Computed values

boron nitride in F-43m, complex formed by a N vacancy defect and a B vacancy defect, charge +2, spin 1, about C3v symmetry, nucleus: B with 4 N at 1.53 to 1.58 Å, 1.53 Å from the atom with the most spin, mean of 3 alike by DD-PBE0 on HSE06 geometries → isotropic ¹¹B hyperfine coupling a -8.02 MHz, axial ¹¹B hyperfine coupling b (A∥ = a + 2b) 1.11 MHz, net spin on the atom (in its Voronoi cell) -0.007 electrons